Computed values

| Crystal | Space group | System | Functional | Remark | Result |
|---|---|---|---|---|---|
| In$_{3}$Al$_{2}$P$_{4}$Sb | Cm | V$_\text{In}^{×}$ defect (site 3 of 3), 30-atom cell | RS-DDH | - | computed electronic gap between occupied and empty levels 0.000 eV; largest single-site spin moment (m$_{max}$) 0.465 Bohr magnetons |
| AlSnS2 | I4/mcm | (100) surface, 11.7 Å film | r2SCAN+SOC | doubtful | electron work function 4.35 eV |
| (0001)-oriented FeCo$_{4}$ surface | R$\bar{3}$m | 4.0 Å film | SevenNet-l3i5 (machine-learned potential) | - | surface formation energy 2.81 J/m2 |
| (100)-oriented MgLaNO surface | Pca2$_{1}$ | 5.7 Å film | r2SCAN+D3(BJ)-ATM | - | E$_{vac}$ − E$_{VBM}$ 3.43 eV |
| Rb$_{3}$RhF$_{6}$ | P$\bar{1}$ | V$_\text{F}^{×}$ defect (site 1 of 3), 30-atom cell, from the pure elements | DFT-LDA | doubtful: it includes the strain energy of another functional's geometry | E$_{f}$ 4.94 eV |
| CoPtCu | P4mm | - | SevenNet-0 (machine-learned potential) | - | elastic stiffness c44 71.95 GPa; Poisson's ratio (Hill) 0.363; polycrystalline longitudinal sound velocity 4.281 km s⁻¹; S-wave velocity of the polycrystalline material 1.986 km s⁻¹; Debye temperature derived from elastic moduli 283.9 K |
| (10$\bar{1}$0)-oriented Pt$_{3}$Cu surface | R$\bar{3}$m | 6.3 Å film | r²SCAN | - | DOS near E$_{F}$ (about ±0.2 eV) 1.229 states/eV per atom |
| (11$\bar{2}$0)-oriented LuBiO$_{3}$ surface | R3c | 8.8 Å film | HSE | - | E$_{vac}$ − E$_{VBM}$ 6.54 eV |
| VSn$_{2}$NbS$_{8}$ | P2/m | Te$_\text{S}$ defect (site 2 of 4), 1 in 16 | MS-B86bl | - | DOS near E$_{F}$ (about ±0.4 eV) 0.182 states/eV per atom; spin polarisation of the electronic states near the Fermi level 63.60 %; net spin magnetic moment per cell 3.974 Bohr magnetons; largest single-site spin moment (m$_{max}$) 1.710 Bohr magnetons |
| hexagonal GeSb$_{4}$Te$_{7}$ | - | Y$_\text{Sb}$ defect (site 1 of 2), 1 in 12 | r2SCAN+rVV10 | - | unit-cell parameter a 4.280 Å; unit-cell edge length c 24.10 Å; average of the 6 shortest interatomic distances from the doping site 3.088 Å; relative change in volume per atom 1.332 % |
| CsRbTlBi | Imm2 | - | r²SCAN | doubtful: the gap is so narrow that the bands may be crossed or inverted | computed minimum direct energy gap 0.744 eV |
| Hf$_{2}$RuRh | Fm$\bar{3}$m | H$_\text{i}^{×}$ defect, 32-atom cell, from the pure elements | PET-MAD-S 1.6 (machine-learned potential) | - | E$_{f}$ 0.08 eV |
| BaYb$_{2}$NiO$_{5}$ | Immm | - | HSE | 4f moments left out | largest single-site spin moment (m$_{max}$) 1.700 Bohr magnetons |
| (101)-oriented WGe$_{2}$ surface | I4/mmm | 12.3 Å film | r²SCAN | - | surface formation energy 1.52 J/m2 |
| La$_{2}$PtCuGe$_{4}$ | Amm2 | - | HSE | - | computed band-gap energy 0.00 eV |
| RbAu$_{3}$Si | R3m | - | r²SCAN | without LO-TO splitting | maximum zone-center phonon frequency (no LO-TO splitting) 302 cm⁻¹ |